Calculated properties

With PBE0-D3(BJ)//ωB97X-D3(BJ), we obtain for the gas-phase dissociative electron attachment e⁻ + LaOF → LaO⁻ + F (remark: not checked against measurements) a thermochemical threshold at 0 K of 5.11 eV.
With ωB97M-V//ωB97X-D3(BJ), we obtain for the gas-phase dissociative electron attachment e⁻ + Nb(NtBu)F2 → NbF2 + NtBu⁻ (remark: not checked against measurements) a thermochemical threshold at 0 K of 4.80 eV.
Calculations on the gas-phase dissociative electron attachment e⁻ + RhCp(C2Me2) → Rh(C2Me2)⁻ + Cp (C2Me2: 2-butyne) with PBE0-D3(BJ)//ωB97X-D3(BJ) (remark: not checked against measurements) yield a thermochemical threshold at 0 K of 3.35 eV.
Calculations on the gas-phase dissociative ionization e⁻ + V(OiPr)2 → V(OiPr)⁺ + OiPr + 2 e⁻ with PBE0-D3(BJ)//ωB97X-D3(BJ) (remark: not checked against measurements) yield a thermochemical threshold at 0 K of 11.03 eV.
Calculations on the gas-phase dissociative ionization e⁻ + tBuNHNH2 → tBu⁺ + N2H3 + 2 e⁻ (parent molecule: tert-butylhydrazine) with B2GP-PLYP-D3(BJ)//ωB97X-D3(BJ) (remark: this method's mean absolute error is over its lab check's limit) yield a thermochemical threshold at 0 K of 9.36 eV.
Calculations on the gas-phase dissociative ionization e⁻ + CF3CHFCF3 → i-C3F7⁺ + H + 2 e⁻ (parent molecule: 1,1,1,2,3,3,3-heptafluoropropane) with ωB97M-V//ωB97X-D3(BJ) yield a thermochemical threshold at 0 K of 14.25 eV.
With CCSD(T)//ωB97X-D3(BJ), we obtain for the gas-phase dissociative ionization e⁻ + LuOF → LuF + O⁺ + 2 e⁻ (remark: not checked against measurements) a thermochemical threshold at 0 K of 18.51 eV.
With ωB97M-V//ωB97X-D3(BJ), we obtain for dissociative ionization of gaseous PtI4 by electron impact to give rearranged PtI3⁺, neutral I and 2 outgoing electrons (remark: not checked against measurements; a ground state's spin is unsure) a thermochemical threshold at 0 K of 9.62 eV.
Calculations on the gas-phase dissociative ionization e⁻ + nBuSH → nPr⁺ (rearranged) + CH2SH + 2 e⁻ (parent molecule: 1-butanethiol) with r²SCAN-D4//ωB97X-D3(BJ) (remark: not checked against measurements) yield a thermochemical threshold at 0 K of 10.34 eV.
Calculations on the gas-phase electron-impact dissociative ionization e + ReOBr → ReBr⁺ + O + 2e with ωB97M-V//ωB97X-D3(BJ) (remark: not checked against measurements; includes a large, rough spin-orbit shift) yield a thermochemical threshold at 0 K of 14.35 eV.
With PBE0-D3(BJ)//ωB97X-D3(BJ), we obtain for F⁻ formation from gaseous TeF5 by electron-induced ion-pair dissociation, leaving TeF4⁺ (remark: not checked against measurements) a thermochemical threshold at 0 K of 10.54 eV.
With r²SCAN-D4//ωB97X-D3(BJ), we obtain for the gas-phase dissociative electron attachment e⁻ + GeMe3(SMe) → GeMe3 + SMe⁻ (remark: not checked against measurements) a thermochemical threshold at 0 K of 1.54 eV.
With B2GP-PLYP-D3(BJ)//ωB97X-D3(BJ), we obtain for the gas-phase reaction e + InCl2(NC4H8) → InCl2 + NC4H8⁺ + 2e with rearrangement of the cation (ligand: pyrrolidino) (remark: not checked against measurements) a thermochemical threshold at 0 K of 7.56 eV.
With ωB97M-V//ωB97X-D3(BJ), we obtain for the gas-phase dissociative electron attachment e⁻ + Mg(NEtMe)(OH) → Mg(NEtMe)⁻ + OH (remark: not checked against measurements) a thermochemical threshold at 0 K of 3.58 eV.
With r²SCAN-D4//ωB97X-D3(BJ), we obtain for the gas-phase ion-pair formation e⁻ + IrO(OH) → Ir(OH)⁺ + O⁻ + e⁻ (remark: not checked against measurements) a thermochemical threshold at 0 K of 13.33 eV.
With r²SCAN-D4//ωB97X-D3(BJ), we obtain for the gas-phase DEA reaction GeCl(NH2)3 + e⁻ → Ge(NH2)3 + Cl⁻ (remark: not checked against measurements) a thermochemical threshold at 0 K of 0.57 eV.
Calculations on the gas-phase dissociative ionization e⁻ + SiMe2(SiMe3) → SiMe2 + SiMe3⁺ + 2 e⁻ with PBE0-D3(BJ)//ωB97X-D3(BJ) (remark: not checked against measurements) yield a thermochemical threshold at 0 K of 8.76 eV.
Calculations on the gas-phase ion-pair formation e⁻ + GeMe(vinyl) → GeMe⁺ + C2H3⁻ + e⁻ with PBE0-D3(BJ)//ωB97X-D3(BJ) (remark: not checked against measurements) yield a thermochemical threshold at 0 K of 9.61 eV.
With ωB97M-V//ωB97X-D3(BJ), we obtain for the gas-phase dissociative ionization e⁻ + SiCpF3 → SiCpF2⁺ (rearranged) + F + 2 e⁻ (remark: not checked against measurements) a thermochemical threshold at 0 K of 13.54 eV.
With PBE0-D3(BJ)//ωB97X-D3(BJ), we obtain for the gas-phase dissociative electron attachment e⁻ + GeH2(iBu) → GeH(iBu)⁻ + H (remark: not checked against measurements) a thermochemical threshold at 0 K of 1.47 eV.
Calculations on the gas-phase dissociative ionization e⁻ + NMe2 → MeN=CH2 + H⁺ + 2 e⁻ (parent molecule: dimethylaminyl radical) with r²SCAN-D4//ωB97X-D3(BJ) (remark: not checked against measurements) yield a thermochemical threshold at 0 K of 15.26 eV.
With ωB97M-V//ωB97X-D3(BJ), we obtain for the gas-phase DEA reaction CHFBr2 + e⁻ → CHBr2 + F⁻ (remark: not checked against measurements) a thermochemical threshold at 0 K of 1.30 eV.
With B2GP-PLYP-D3(BJ)//ωB97X-D3(BJ), we obtain for the gas-phase dissociative ionization e⁻ + NiF(dmamp) → Ni(dmamp) + F⁺ + 2 e⁻ (dmamp: 1-dimethylamino-2-methyl-2-propoxo) (remark: not checked against measurements; spin-contaminated; an electronic state is unsure) a thermochemical threshold at 0 K of 23.32 eV.
Calculations on the gas-phase ion-pair formation e⁻ + Cu(PMe3) → Cu⁻ + PMe3⁺ + e⁻ with ωB97M-V//ωB97X-D3(BJ) (remark: not checked against measurements) yield a thermochemical threshold at 0 K of 7.48 eV.
With r²SCAN-D4//ωB97X-D3(BJ), we obtain for the gas-phase dissociative electron attachment e⁻ + AlMe(O2CH) → Al(O2CH) + CH3⁻ (remark: not checked against measurements) a thermochemical threshold at 0 K of 2.14 eV.
With r²SCAN-D4//ωB97X-D3(BJ), we obtain for O⁻ formation from gaseous VO(NH2) by electron-induced ion-pair dissociation, leaving V(NH2)⁺ (remark: not checked against measurements) a thermochemical threshold at 0 K of 11.54 eV.
With B2GP-PLYP-D3(BJ)//ωB97X-D3(BJ), we obtain for the gas-phase dissociative ionization e⁻ + SnH2Et2 → SnHEt2 + H⁺ + 2 e⁻ (remark: not checked against measurements) a thermochemical threshold at 0 K of 16.71 eV.
Calculations on the reaction Si(NH2)4(g) + e⁻ → Si(NH2)3(g) + NH2⁻(g) with r²SCAN-D4//ωB97X-D3(BJ) (remark: not checked against measurements) yield a thermochemical threshold at 0 K of 4.00 eV.
Calculations on the gas-phase dissociative electron attachment e⁻ + Ru(NMe2)2 → Ru(NMe2)⁻ + NMe2 with ωB97M-V//ωB97X-D3(BJ) (remark: not checked against measurements; spin-contaminated) yield a thermochemical threshold at 0 K of 2.10 eV.
With ωB97M-V//ωB97X-D3(BJ), we obtain for the gas-phase dissociative ionization e⁻ + GeHMeCl → GeMeCl + H⁺ + 2 e⁻ (remark: not checked against measurements) a thermochemical threshold at 0 K of 15.23 eV.
With ωB97M-V//ωB97X-D3(BJ), we obtain for the gas-phase dissociative ionization e⁻ + SiHMeCl → SiHMe⁺ + Cl + 2 e⁻ (remark: not checked against measurements) a thermochemical threshold at 0 K of 11.97 eV.
Calculations on the gas-phase ion-pair formation e⁻ + pyrrolidine → C4H8N⁺ (SMILES [CH]1CCCN1) + H⁻ + e⁻ with CCSD(T)//ωB97X-D3(BJ) (remark: not checked against measurements) yield a thermochemical threshold at 0 K of 8.37 eV.